Computed values

r2SCAN predicts that MgO₃₂Si₁₆ in P2/m has a ⟨V_Bader⟩(Mg) of 47.1 Å^3, a ⟨V_Bader⟩(Si) of 2.7 Å^3 and a ⟨V_Bader⟩(O) of 18.7 Å^3.